Compound	Symmetry	Theory	Calculated smallest direct gap [eV]
HgCdBeSe3	P3m1, trigonal	HSE06	1.163